Simulation summary

Q: What does r2SCAN+U+rVV10 give for rhombohedral Br8 Cr1 Cs1 Zn2 (space group R-3)?
A: The Cr atomic magnetic moment μ(Cr) is 2.92 μB.